formula & case & method & remark & result \\
\hline
glassy InGaZnO$_{4}$ & O atom (bonded to 1 Ga and 2 Zn; to 1 In, 1 Ga and 2 Zn without the defect; 3.53 Å from the defect) at interstitial H (charge -1; as H on metal; nearest metals In at 1.8 Å, In at 2.0 Å, Ga at 2.7 Å, Zn at 2.7 Å and Zn at 3.0 Å) & LAK on r²SCAN geometries & such values missed their lab check; a learned potential made the glass; usually not the lowest form at this charge; includes a lasting rearrangement of the glass; the sign means little, as η is near 1 & quadrupole coupling C_Q of ¹⁷O -3.35 MHz \\
a-InZnO (In:Zn = 1:3) & O atom (bonded to 1 In and 3 Zn at 1.98 to 2.20 Å), pristine, quenched model 2 & r²SCAN with semicore states & such values missed their lab check; a learned potential made the glass & quadrupole coupling C_Q of ¹⁷O -4.39 MHz \\
a-InGaO (In:Ga = 1:2) & O atom (bonded to 3 Ga; 3.96 Å from the defect) at interstitial H (charge +1; as a hydroxyl; nearest metals Ga at 2.4 Å, Ga at 2.5 Å, In at 2.6 Å, In at 2.9 Å and In at 3.1 Å) & r²SCAN & such values missed their lab check; a learned potential made the glass & quadrupole coupling C_Q of ¹⁷O 6.39 MHz; field-gradient asymmetry η 0.26 \\
amorphous In-Ga oxide (In:Ga = 3:1) & O atom (bonded to 3 In and 1 Ga; 3.70 Å from the defect) at an O vacancy (charge 0; the missing O was bonded to 4 In; nearest metals In at 1.8 Å, In at 2.2 Å, In at 2.3 Å, In at 2.4 Å and Ga at 3.6 Å) & LAK on r²SCAN geometries & such values missed their lab check; a learned potential made the glass & quadrupole coupling C_Q of ¹⁷O 2.48 MHz \\